Computed values

tetragonal FeCo<sub>2</sub>Pt [#99]
functional: MVS
density of states within about 0.2 eV of the Fermi level: 0.831 states/eV per atom
mean Fermi velocity: 3.342 10⁵ m/s
spin polarisation near the Fermi level: -68.65 %
largest spin moment on one atom: 3.087 μB

KGeVCl6 [P312]
functional: PBEsol
magnetic moment: 0.22 μB per atom

tetragonal yttrium vanadate [#141], Re<sub>Y</sub>, 1 out of 8
functional: r2SCANh
remark: doubtful
calculated widest gap near the Fermi level: 1.779 eV
experimental value: undoped YVO4 (I41/amd): band gap 3.5 eV

monoclinic Ti<sub>2</sub>NbCo<sub>3</sub> [#15], Nb-site vanadium, 1 out of 4
functional: HSE06
density of states within about 0.4 eV of the Fermi level: 0.329 states/eV per atom

tetragonal Ba<sub>3</sub>Mg<sub>4</sub>La [#123]
functional: PET-OMAD-S (machine-learned potential)
shear modulus (Hill average): 10.61 GPa
Young's modulus (Hill average): 27.04 GPa
elastic constant C11: 24.23 GPa
elastic constant C12: 17.37 GPa
elastic constant C13: 16.40 GPa
elastic constant C33: 31.39 GPa

orthorhombic TiVNi<sub>2</sub>Si<sub>2</sub>Ge<sub>2</sub> [#69]
functional: PBEsol
formation energy: -0.38 eV per atom

HfSeHBr [R3m]
functional: rVV10
electron effective mass: 0.61 electron masses

orthorhombic In<sub>4</sub>Ga<sub>3</sub>Sb<sub>7</sub> [#44]
functional: HISS
calculated widest gap near the Fermi level: 0.763 eV
calculated gap between filled and empty levels: 0.763 eV

(11-20)-oriented rhombohedral NaInSe<sub>2</sub> surface [#166], slab thickness = 6.0 Å
functional: r2SCAN
surface energy: 0.50 J/m²

(110)-oriented tetragonal Ti<sub>5</sub>Pd surface [#123], slab thickness = 6.1 Å
functional: HSE06
remark: doubtful: it includes the strain energy of another functional's geometry
surface energy: 1.82 J/m²

hexagonal Ti<sub>5</sub>Ru [#194]
functional: PET-OMat-S (machine-learned potential)
remark: without LO-TO splitting
highest zone-center phonon: 362 cm⁻¹

Ti6CoSe2 [P-62m]
functional: PBEsol
density of states within about 0.2 eV of the Fermi level: 0.702 states/eV per atom
shear modulus (Hill average): 82.28 GPa
Young's modulus (Hill average): 208.7 GPa
elastic constant C11: 258.4 GPa
elastic constant C12: 103.8 GPa
elastic constant C13: 96.98 GPa

tetragonal AgBi<sub>3</sub>Te<sub>4</sub> [#139]
functional: r2SCAN
volume: 32.0 Å³ per atom

(010)-oriented monoclinic ordered In<sub>0.2</sub>Al<sub>0.8</sub>As<sub>0.6</sub>Sb<sub>0.4</sub> surface [#8], slab thickness = 6.3 Å
functional: PET-OMat-S+D3(BJ) (machine-learned potential)
surface energy: 0.80 J/m²

RbAu3Si [R3], As substituting for Si, 1 in 7
functional: HSE06
substitution energy: 0.10 eV

(010)-oriented monoclinic Rb<sub>2</sub>CaBr<sub>4</sub> surface [#12], slab thickness = 10.8 Å
functional: HSE06
surface energy: 0.22 J/m²

tetragonal Mg<sub>2</sub>Pt<sub>9</sub>Ni [#123], neutral V<sub>Pt</sub> (site 4 of 4), 48-atom host supercell, chemical potentials taken from the elemental phases
functional: PBEsol
remark: doubtful
formation energy: 1.81 eV

rhombohedral Ti<sub>2</sub>NbMo<sub>3</sub>N<sub>6</sub> [#146], W<sub>Ti</sub> (site 1 of 2), 1 out of 8
functional: WC
density of states within about 0.4 eV of the Fermi level: 0.362 states/eV per atom

orthorhombic Ir<sub>2</sub>Rh [#71], Pd<sub>Rh</sub>, 1 out of 9
functional: PBEsol
density of states within about 0.4 eV of the Fermi level: 1.046 states/eV per atom

Zn4As2Se [Cmcm]
functional: HSE06
calculated widest gap near the Fermi level: 1.046 eV
calculated gap between filled and empty levels: 1.046 eV

Sc2SbTe [P4/mmm], (110) surface, 5.8 Å film
functional: BEEF-vdW
density of states within about 0.2 eV of the Fermi level: 0.678 states/eV per atom

(100)-oriented orthorhombic SrAuP surface [#71], slab thickness = 4.3 Å
functional: PET-OMat-S (machine-learned potential)
surface energy: 0.69 J/m²

tetragonal MnFe<sub>5</sub>Co<sub>2</sub> [#139], neutral B<sub>i</sub>, supercell size: 32 atoms
functional: BEEF-vdW
density of states within about 0.4 eV of the Fermi level: 0.834 states/eV per atom
spin polarisation near the Fermi level: 0.80 %
net spin moment of the cell: 72.17 μB
largest spin moment on one atom: 2.554 μB

tetragonal ordered LiIn<sub>0.5</sub>Ga<sub>0.5</sub>S<sub>2</sub> [#82], Ge<sub>Ga</sub>, 1 out of 4
functional: MS0
calculated widest gap near the Fermi level: 2.159 eV
calculated gap between filled and empty levels: 0.000 eV